Simulation summary

intermetallic Li$_{4}$BaBi$_{2}$ in R$\bar{3}$m, #166, (10$\bar{1}$1) surface plane, film 12.4 angstroms in thickness by HSE => CBM depth below vacuum 2.14 eV
GeTe, 2D form by r²SCAN => CBM depth below vacuum 3.56 eV
zinc selenide (ZnSe) in Pmmn, #59, (010) surface plane, film 18.4 angstroms in thickness by PBEsol+D3 => CBM depth below vacuum 4.18 eV [measured: ZnSe (F-43m): electron affinity 4.09 eV (300 K)]
silver aluminum telluride (AgAlTe$_{2}$) in Pmn2$_{1}$, #31, (100) surface plane, film 8.8 angstroms in thickness by HSE => CBM depth below vacuum 3.63 eV